Computed values

Crystal  Case  Method  Remark  Ge-F distance at the transition state (a bond that the reaction forms) [Å]  Scissile Ge–F bond length in the transition structure [Å]  Scissile Ge–Ge bond length in the transition-state geometry [Å]
Ge(111), with one H on each top Ge atom  etch step (*Ge)GeH2F → *GeF + GeH2(g) (GeH2 leaving), 1.25 nm² cell  r2SCAN+rVV10  the saddle covers only part of the step  1.95  2.03  2.84